The step along [010] on the Al-terminated (100) surface of RuAl in Pm-3m (unreconstructed, one layer high, from the vicinal (201) surface with terraces 6.0 Å wide, lowest-energy edge termination in PBEsol at midway chemical potentials, whose least coordinated atom is Al with 6 neighbours, with 0.5 more Al atoms per period than the crystal and its terraces would have) was studied in RPBE on rescaled PBEsol geometries (remark: the same calculation in r2SCAN+rVV10 missed its lab check), where its ledge energy per edge period with μ at the mean of its pure-element bounds equals 892 meV, its step line energy at the midpoint of the chemical potential range bounded by the pure elements equals 295.4 meV/Å, its ruthenium-rich step-edge formation energy per repeat (μ_Ru at its pure-element value) equals 1207 meV and its aluminum-rich step-edge formation energy per repeat (μ_Al at its pure-element value) equals 577 meV.
The step along [1-11] on the (110) surface of WSi2 (C11b structure, unreconstructed, one layer high, from the vicinal (2 1 -1) surface with terraces 5.9 Å wide, second lowest-energy edge termination in PBEsol at midway chemical potentials, whose least coordinated atom is Si with 5 neighbours, with 1 more Si atom per period than the crystal and its terraces would have) was studied in RPBE on rescaled PBEsol geometries (remark: the same calculation in r2SCAN+rVV10 missed its lab check), where its ledge energy per edge period with μ at the mean of its pure-element bounds equals 444 meV, its step line energy at the midpoint of the chemical potential range bounded by the pure elements equals 97.4 meV/Å, its tungsten-rich step-edge formation energy per repeat (μ_W at its pure-element value) equals 676 meV and its silicon-rich step-edge formation energy per repeat (μ_Si at its pure-element value) equals 213 meV.
The [1-10] step on the (110) surface of Ta in Im-3m (unreconstructed, one layer high, from the vicinal (9 9 -2) surface with terraces 14.8 Å wide) was studied in r2SCAN+rVV10 on rescaled PBEsol geometries (remark: this method missed its lab check), where its step formation energy E_step per unit cell along the step equals 948 meV and its E_step per unit length equals 203.1 meV/Å.
The [-111] step on the (211) surface of Mo in Im-3m (unreconstructed, one layer high, from the vicinal (523) surface with terraces 11.1 Å wide) was studied in RPBE on rescaled PBEsol geometries (remark: the same calculation in r2SCAN+rVV10 missed its lab check), where its step formation energy E_step per unit cell along the step equals 174 meV and its E_step per unit length equals 63.1 meV/Å.
The [1-10] step on the (110) surface of MoSi2 (C11b structure, unreconstructed, one layer high, from the vicinal (2 2 -1) surface with terraces 15.6 Å wide, third lowest-energy edge termination in PBEsol at midway chemical potentials, whose least coordinated atom is Mo with 5 neighbours, with 1 fewer Si atom per period than the crystal and its terraces would have) was studied in r2SCAN+rVV10 on rescaled PBEsol geometries (remark: this method missed its lab check; run without spin, though a magnetic state lies lower), where its ledge energy per edge period with μ at the mean of its pure-element bounds equals 1406 meV, its step line energy at the midpoint of the chemical potential range bounded by the pure elements equals 310.8 meV/Å, its molybdenum-rich step-edge formation energy per repeat (μ_Mo at its pure-element value) equals 1039 meV and its silicon-rich step-edge formation energy per repeat (μ_Si at its pure-element value) equals 1773 meV.
The triangular-microfaceted close-packed step (B step) between N-terminated (111) terraces of TiN in Fm-3m (unreconstructed, one layer high, from the vicinal (331) surface with terraces 6.0 Å wide, lowest-energy edge termination in PBEsol at midway chemical potentials, whose least coordinated atom is N with 3 neighbours, with 0.67 fewer N atoms per period than the crystal and its terraces would have) was studied in RPBE on rescaled PBEsol geometries (remark: the same calculation in r2SCAN+rVV10 missed its lab check; the unreconstructed terrace may be unstable against steps), where its ledge energy per edge period with μ at the mean of its pure-element bounds equals -335 meV, its step line energy at the midpoint of the chemical potential range bounded by the pure elements equals -110.7 meV/Å, its titanium-rich step-edge formation energy per repeat (μ_Ti at its pure-element value) equals -1358 meV and its nitrogen-rich step-edge formation energy per repeat (μ_N at its pure-element value) equals 688 meV.
Within GGA-PBEsol, the [011] step on the (100) surface of Al in Fm-3m (unreconstructed, one layer high, from the vicinal (5 -1 1) surface with terraces 7.1 Å wide) (remark: the same calculation in r2SCAN+rVV10 missed its lab check) is found to have a step formation energy E_step per unit cell along the step of 118 meV and an E_step per unit length of 41.6 meV/Å.
B-steps, running along a close-packed direction with triangular microfacets, on the (111) surface of Cu in Fm-3m (unreconstructed, one layer high, from the vicinal (775) surface with terraces 13.8 Å wide) was studied in RPBE on rescaled PBEsol geometries (remark: the same calculation in r2SCAN+rVV10 missed its lab check), where its step formation energy E_step per unit cell along the step equals 217 meV and its E_step per unit length equals 83.4 meV/Å.